Calculated properties

PBE+D3(BJ) run on SnTiS4 (P2/m, no. 10) finished: crystallographic density Dx = 3.987 g/cm³, ⟨dNN⟩ = 2.467 Å, unit cell dimension a = 5.588 Å, unit-cell edge length b = 3.522 Å, lattice parameter c = 6.240 Å, lattice angle β of the conventional cell = 91.21 °
GGA-PBEsol run on VTaO4 (I-4m2, no. 119), -1% biaxial strain in the (110) plane finished: electronic DOS in a window of about ±0.2 eV centered on the Fermi energy = 0.519 states/eV per atom, electron spin polarization in an energy window around EF = 91.13 %, maximum local spin moment = 1.752 Bohr magnetons, strain-induced change in total energy = 1.720 meV atom⁻¹, mean biaxial stress (tension positive) = -1.718 GPa
SevenNet-l3i5 (machine-learned potential) run on hexagonal close-packed Al finished: minimum optical phonon frequency ω_min at the Γ point (imaginary modes negative) = 123.5 1/cm
DFT-LDA run on CuAu-ordered Ga0.5Al0.5N finished: V/N = 11 Å³ per atom
MACE-MPA-0 (machine-learned potential) run on Heusler ZrCu2Al (Fm-3m, no. 225) finished: isotropic shear modulus μ (Hill approximation) = 58.80 GPa, E_Hill = 154.0 GPa, elastic stiffness constant C11 = 185.5 GPa, elastic stiffness constant C12 = 109.0 GPa, elastic stiffness constant C44 = 78.48 GPa, Poisson's ratio (Voigt–Reuss–Hill average) = 0.309
GGA-PBEsol run on Zr2N2S (P-3m1, no. 164), +2.4% biaxial strain in the (11-20) plane, other dimensions held finished: ⟨dNN⟩ = 2.284 Å, shortest N–X distance (X in the first shell) = 2.142 Å, longest N–X distance (X = first-shell neighbor) = 2.186 Å
GGA-PBEsol run on BaCoOSe (Cmcm, no. 63) finished: formation energy from the elements = -1.4 eV atom⁻¹
r2SCAN meta-GGA run on Ca4PBiO (I4mm) finished: V/N = 24 Å³ per atom